DFT results

crystal; symmetry; system; theory; n-type carrier mobility at 300 K computed with AMSET [cm²/(V s)]; AMSET electron mobility along the second-best axis at 300 K [cm²/(V s)]; Fröhlich scattering fraction for electrons in the impurity-free crystal at 300 K [%]; intrinsic electron–polar-phonon scattering rate at 300 K [per ps]; μn from AMSET at 300 K and 10¹⁹ electrons/cm³ [cm²/(V s)]; n-type electrical conductivity from AMSET at a carrier density of 10¹⁹ cm⁻³ and T = 300 K [S/cm]
AsClHg3S4; P63mc; temperature: 300, bands: hse06, carriers: electrons, doping: 19; AMSET (r2SCAN's bands fitted to HSE06's, with spin-orbit coupling); 44; 55; 98; 115.3; 100; 160